## the reaction Ir(EtCp)(cod)* → Ir(cod)* + (EtCp)* on Ir(211) precovered with 5.5 H per nm², 1.82 nm² cell, cod: 1,5-cyclooctadiene
rev-vdW-DF2 results
remark: the barrier may be far too high, as the path may not begin at the reactant's lowest pose; DFT didn't follow the whole path
d(Ir–C) at the transition state for the bond being cleaved: 2.25 angstrom
ν_imag of the transition state (magnitude, slab frozen): 52 cm⁻¹
net adsorbate charge at the transition state from Bader analysis: 0.32 e
ZPE correction to Ea,fwd: -0.01 eV